trigonal As₂SrZn₂ in P3̄m1, Zn self-interstitial (Znᵢ), in the growth that favours it most
functional: r2SCAN with HSE06 band edges
formation energy with Fermi level in mid gap: 2.19 eV

orthorhombic AlCa₃P₃ in Pnma, Li-for-Ca substitution (Li_{Ca}), site 4c at 0.27 0.25 0.29, in the growth that favours it most
functional: r2SCAN with HSE06 band edges
formation energy with Fermi level in mid gap: 0.62 eV